DFT results

1. Ta16CuGa7C4(10-14) surface [R3m]: r²SCAN surface energy per unit area 2.58 J/m2
2. LiGaGeSi4As2 [P3m1], (10-11) surface: r2SCAN+rVV10 surface energy per unit area 1.05 J/m2
3. Na2Mo2O7 [C2/m], (111) surface: r²SCAN surface energy per unit area 0.31 J/m2
4. P4S6 [P21/c], (11-3) surface: r2SCAN+rVV10 surface energy per unit area 0.19 J/m2
5. Ga3AlAs4 [I-42m], (110) surface: r²SCAN surface energy per unit area 0.75 J/m2
6. Mg5Cd2Ga(101) surface [I4/mcm]: r²SCAN surface energy per unit area 0.63 J/m2
7. FeAl3(110) surface [P42/mnm], ISPIN = 1: r²SCAN (remark: may be polar) surface energy per unit area 2.03 J/m2
8. In2TiSe5(011) surface [P-1]: r2SCAN+rVV10 (remark: perhaps lowered by a distortion) surface energy per unit area 0.37 J/m2
9. LiGa3As2Se2(001) surface [P-4m2]: r2SCAN+rVV10 (remark: may be polar) surface energy per unit area 1.05 J/m2
10. CuGaTeSe(11-1) surface [Cc]: r2SCAN+rVV10 surface energy per unit area 0.57 J/m2
11. SrBi2O6(10-11) surface [P-31m]: r2SCAN+rVV10 surface energy per unit area 0.92 J/m2
12. Sr3CaB8O16(110) surface [P2]: r²SCAN surface energy per unit area 0.78 J/m2
13. Ge3P7Se3 [P21], (102) surface: r2SCAN+rVV10 (remark: perhaps lowered by a distortion) surface energy per unit area 0.38 J/m2
14. Ti3Pt3GaGeSi(100) surface [Cm]: r²SCAN surface energy per unit area 1.90 J/m2
15. AgO(100) surface [Pm-3n]: r²SCAN (remark: perhaps lowered by a distortion) surface energy per unit area 0.96 J/m2
16. Cu4Ti11S24(0001) surface [R-3]: r²SCAN surface energy per unit area 0.27 J/m2